Calculated properties

At the r²SCAN+rVV10 level, LiOH·H<sub>2</sub>O [#40] shows a B<sub>0</sub> of 42 GPa.

According to r²SCAN+rVV10, Rb12K12AgO6Cl11 [C2] has a B<sub>0</sub> of 19 GPa.

According to DFT (r2SCAN), TlCdB5O10 [P21/c] has a B<sub>0</sub> of 119 GPa.

According to DFT (r2SCAN), YBiAlRhO<sub>6</sub> [#2] has a B<sub>0</sub> of 205 GPa.

At the DFT (r2SCAN) level, TmAu<sub>2</sub> [#139] shows a B<sub>0</sub> of 118 GPa.

According to r²SCAN+rVV10, CsTi15B24Sb6 [P-31m] has a B<sub>0</sub> of 107 GPa.

According to DFT (r2SCAN), Ag<sub>15</sub>HgMoO<sub>4</sub>(AsO<sub>4</sub>)(SO<sub>4</sub>)<sub>2</sub>Te<sub>4</sub> [#1] has a B<sub>0</sub> of 40 GPa.

According to DFT (r2SCAN), BeAl<sub>2</sub>SiO<sub>6</sub> [#62] has a B<sub>0</sub> of 252 GPa.

According to DFT (r2SCAN), InGa3Se5 [P1] has a B<sub>0</sub> of 21 GPa.

According to r²SCAN+rVV10, BeSi4Te [P3m1] has a B<sub>0</sub> of 81 GPa.

According to DFT (r2SCAN), TbFeB<sub>4</sub> [#55] has a B<sub>0</sub> of 199 GPa.

According to DFT (r2SCAN), Ca<sub>3</sub>Ga<sub>2</sub>Te<sub>2</sub>O<sub>12</sub> [#1] has a B<sub>0</sub> of 159 GPa.

At the r²SCAN+U level, RbNi<sub>2</sub>AlO<sub>6</sub> [#148] shows a B<sub>0</sub> of 75 GPa.

According to r²SCAN+rVV10, Ca<sub>8</sub>(HTe)(OH)<sub>15</sub> [#8] has a B<sub>0</sub> of 21 GPa.

According to r²SCAN+rVV10, CaCdIn<sub>4</sub>Se<sub>4</sub>S<sub>4</sub> [#216] has a B<sub>0</sub> of 63 GPa.

At the DFT (r2SCAN) level, Pa<sub>2</sub>GeO<sub>6</sub> [#2] shows a B<sub>0</sub> of 94 GPa.

According to r²SCAN+rVV10, LiMgBN<sub>2</sub> [#119] has a B<sub>0</sub> of 88 GPa.

At the DFT (PBEsol) level, Ba2NdAg2 [P4/mbm] shows a B<sub>0</sub> of 31 GPa.

At the DFT (r2SCAN) level, Sn<sub>2</sub>Nb<sub>2</sub>O<sub>7</sub> [#13] shows a B<sub>0</sub> of 32 GPa.

According to DFT (r2SCAN), Bi<sub>2</sub>Zr<sub>6</sub>O<sub>15</sub> [#2] has a B<sub>0</sub> of 123 GPa.

At the DFT (r2SCAN) level, Pd36B7 [C2] shows a B<sub>0</sub> of 173 GPa.

According to DFT (r2SCAN), Rb<sub>3</sub>W<sub>2</sub>O<sub>8</sub> [#13] has a B<sub>0</sub> of 25 GPa.

At the DFT (r2SCAN) level, Zr3Sn2C2 [R-3m] shows a B<sub>0</sub> of 133 GPa.

At the DFT (r2SCAN) level, NaSrSnSe [#216] shows a B<sub>0</sub> of 24 GPa.